First-principles data

Task: estimate the harmonic transition-state theory on r²SCAN+rVV10//rev-vdW-DF2 result for the reaction MoO(NH3)* → MoO* + NH3* on Mo/N-terminated β-Mo2N(001) (remark: the same calculation in rev-vdW-DF2 missed its lab check on barriers; the program warned about an electronic state).
Answer: log₁₀(k_−1/s⁻¹), reverse step, per site with θ = 1 for each reacting adsorbate, T = 300 °C 4.8

Q: What does harmonic transition-state theory on RPBE//rev-vdW-DF2 give for SiCl4* → SiCl3* + Cl* on Mo(110) (remark: the saddle is mainly another motion than the bond's breaking; further bonds break past the saddle)?
A: The log₁₀(k_−1/s⁻¹), reverse step, per site with θ = 1 for each reacting adsorbate, T = 300 °C is -11.1 and the log10 of the reactive uptake coefficient per gas-surface collision at T = 300 °C is -9.4.